Crystal	Space group	Functional	Result
orthorhombic F5KMgTl2	Immm	r2SCAN shifted to the HSE06 gap	static index of refraction (electronic only) 1.76; high-frequency dielectric constant 3.10; refractive index at a wavelength of 589 nm 1.81; long-wavelength Δn 0.081; optical anisotropy Δn (589 nm) 0.104; Abbe number 23
rhombohedral K3PuSe8Y3	R-3m	r2SCAN+rVV10	E_above_hull 40 meV/atom; cohesive energy 4.68 eV/atom; mass per unit volume 4.58 g/cm3; spin-orbit-corrected formation energy per atom -1.949 eV/atom